Computed values

hybrid DFT (HSE06) gives the orthorhombic CuHf₂Si₄(001) surface (Cmcm) (3.6-Å-thick slab) (remark: doubtful: it includes the strain energy of another functional's geometry) a surface energy γ of 1.8 J/m². DFT (r2SCAN) predicts that the monoclinic Ba₂OHI(100) surface (C2/m) (12.2-Å-thick slab) has a surface energy γ of 0.3 J/m². HISS gives the hexagonal Mg₃Ca(10-11) surface (P6₃/mmc) (15.7-Å-thick slab) (remark: doubtful: it includes the strain energy of another functional's geometry) a surface energy γ of 0.7 J/m². PET-OMAD-S (machine-learned potential) gives the orthorhombic Hf₃MgN(110) surface (Cmcm) (12.5-Å-thick slab) a surface energy γ of 1.9 J/m².